DFT results

| Formula | Space group | Case | Method | Average DOS within approximately ±0.2 eV of the Fermi level [states/eV per atom] |
|---|---|---|---|---|
| N2NbTa | #44 | biaxially strained by -2% in the (100) plane | DFT (PBE) | 0.073 |